Within HSE06 hybrid DFT, copper thallium gallium selenide (Cu₂TlGaSe₄) [I4̄] (remark: doubtful: it includes the strain energy of another functional's geometry) is found to have a ΔE_mix vs. I4̄2d CuGaSe₂ and I4̄2d CuTlSe₂ of 5.173 meV/atom.